DFT results

When Li2Hf4Te9 [P321, no. 150] is calculated with r²SCAN+rVV10, the magnetic moment per atom is 0.00 μB per atom.

We ran r²SCAN on the (100) surface of CdO [Fm-3m] and found that its surface energy γ is 0.77 J m-2. When CdO (Fm-3m) is measured, the mean surface energy is 0.5 J/m² (rough surface enthalpy from heat of dissolution of powder, heat of solution calorimetry).

We ran r²SCAN+rVV10 on K2HgCdF6 [P21/c] and found that its volumetric mass density is 5.12 g/cm3, its formation energy with respect to competing phases is 8 meV/atom and its crystal binding energy relative to isolated atoms is 3.39 eV per atom.

When RaHfTe3 [Cmcm] is calculated with r²SCAN+rVV10, the volumetric mass density is 7.59 g/cm3, the formation energy with respect to competing phases is 38 meV/atom and the crystal binding energy relative to isolated atoms is 4.52 eV per atom.

We ran r²SCAN on Pb2Ti3O8 [R-3m] and found that its enthalpy of formation is -2.66 eV per atom.

We ran evGW0 from r²SCAN on SrNb3F9 [P-1] and found that its evGW0 direct band gap is 3.45 eV.

When Mg5TeSe4 [R3m] is calculated with HSE06+D3, the theoretical E_gap is 1.95 eV.

When OsBeSi [Fdd2] is calculated with r²SCAN, the bulk elastic modulus is 256 GPa.

We ran r²SCAN on the (10-11) surface of K3Pd8Hg [P3m1] and found that its surface energy γ is 0.79 J m-2.

We ran r²SCAN on Cd4B6O13 [I-43m, no. 217] and found that its magnetic moment per atom is 0.00 μB per atom.

We ran r²SCAN+rVV10 on WTe2 [Pmn21, no. 31] and found that its volumetric mass density is 9.23 g/cm3, its formation energy with respect to competing phases is -72 meV/atom, its crystal binding energy relative to isolated atoms is 4.58 eV per atom and its total DOS at the Fermi energy is 0.13 per eV per atom. In experiments on WTe2 (Pmn21), the density is 9.43 g/cm³.

We ran HSE on Sc2Ge3Br12 [P-3] and found that its theoretical E_gap is 2.87 eV.

When ScTaN2 [P63/mmc] is calculated with r²SCAN, the volumetric mass density is 9.83 g/cm3, the formation energy with respect to competing phases is -77 meV/atom and the crystal binding energy relative to isolated atoms is 7.26 eV per atom.

We ran HSE06+D3 on InSCl [R3m, no. 160] and found that its magnetic moment per atom is 0.00 μB per atom.

We ran r²SCAN on Cr4AlB5 [Amm2] and found that its max. atomic moment is 1.51 μB, its saturation magnetisation μ_0M_s is 0.00 T, its absolute spin polarisation at the Fermi level is 0.00 % and its energy by which FM order is favored over the best competing order is -10 meV per magnetic atom.

We ran r²SCAN+rVV10 on K19BaO(CN2)8F3 [Cm, no. 8] and found that its volumetric mass density is 2.45 g/cm3, its formation energy with respect to competing phases is 20 meV/atom and its crystal binding energy relative to isolated atoms is 4.41 eV per atom.